Calculated properties

rev-vdW-DF2 run on CCCC adsorbed on Al/Co-terminated CoAl(110) (remark: this method missed its lab check) finished: energy of formation from CH4(g) and H2(g) = 6.49 eV
HSE06 (relaxed in HSE06) run on fluorine incorporated in place of oxygen in an amorphous In-Zn-O network (In-to-Zn ratio of 2 to 1), substituting for O that had In neighbors at 2.09, 2.22 and 2.25 Å and one Zn at 2.47 Å, Fermi energy at the conduction band edge, with respect to ½F2 and ½O2 (remark: a learned potential made the glass; not checked against measurements; one site in one model; includes a lasting rearrangement of the glass) finished: E_f (q = +1) = -1.68 eV
rev-vdW-DF2 run on CH3N(CH3)CH2CHN(CH3)CH3 surface species on a CoSi2(111) slab with silicon termination (remark: this method missed its lab check) finished: formation energy referenced to gas-phase CH4, NH3 and H2 = 4.49 eV
rev-vdW-DF2 run on adsorbed SiI2CH2CHCH2 on Co/Si-terminated CoSi(100) (remark: this method missed its lab check; a pose with a barely broken bond is lower; some starts fell apart, so it may be short-lived) finished: formation energy relative to CH4(g), SiH4(g), HI(g) and H2(g) = -1.50 eV
r²SCAN+rVV10//rev-vdW-DF2 run on CH3NC on Ir(111) (remark: the same calculation in rev-vdW-DF2 missed its lab check) finished: formation energy referenced to gas-phase CH4, NH3 and H2 = 2.31 eV
HSE06 (relaxed in HSE06) run on a-InGaZnO (In:Ga:Zn = 2:3:1) with one O atom replaced by F, relative to half a molecule each of F2 and O2, electron chemical potential at the CBM, O site with original nearest neighbours Ga at 1.85, 2.02 Å and In at 2.09 Å (remark: a learned potential made the glass; not checked against measurements; one site in one model) finished: E_f (q = +1) = -1.53 eV, E_f (q = -1) = 0.92 eV
HSE06 run on fluorine incorporated in place of oxygen in an amorphous InGaZnO4 network quenched at 3 kelvin per picosecond, O site, pre-defect bonds to In of 2.06/2.09/2.10 Å, E_F = E_C, vs. ½F2 and ½O2 (remark: a learned potential made the glass; not checked against measurements; one site in one model) finished: E_f (q = +1) = -0.89 eV, E_f (q = -1) = -0.27 eV
rev-vdW-DF2 run on ring-closed C(C(CH)(CH3))CHCHC(CH2)CHCH adsorbed on ruthenium (0001) (remark: this method missed its lab check) finished: energy of formation from CH4(g) and H2(g) = 6.80 eV